Computed values

Crystal; Space group; Case; Theory; Remark; Distance between the Al-Al neighbours that the load stretches most (at 40% tensile strain) [Å]; Distance between the Al-Al neighbours that the load stretches most (at 42.5% tensile strain) [Å]; Distance between the Al-Al neighbours that the load stretches most (at 45% tensile strain) [Å]; Distance between the Al-Al neighbours that the load stretches most (at 47.5% tensile strain) [Å]; Distance between the Al-Al neighbours that the load stretches most (at 50% tensile strain) [Å]; Distance between the Al-Al neighbours that the load stretches most (at 52.5% tensile strain) [Å]
PtAl2; #225; fluorite phase, relaxed tensile test along [100], constant confining pressure of 4 GPa, σ and ε referenced to the hydrostatically compressed crystal; r²SCAN; past the first instability in r2SCAN; 4.093; 4.166; 4.239; 4.312; 4.386; 4.459